{"formula": "ZrTaV4", "sg": "Cm, monoclinic", "xc": "GGA-PBEsol", "density of states N(E) averaged over approximately E_F ± 0.4 eV [states/eV per atom]": 1.470}